Computed values

Within r2SCAN + dilute-defect thermodynamics, tetragonal Mo5Si3 [I4/mcm] (0.2 at.% excess Si) (remark: this method missed its lab check on diffusion in compounds) is found to have an effective activation energy of diffusion perpendicular to the c axis at 300 °C, Mo interstitial mechanism, formation and migration included of 7.52 eV and an effective activation energy of diffusion perpendicular to the c axis at 300 °C, Si interstitial mechanism, formation and migration included of 5.25 eV.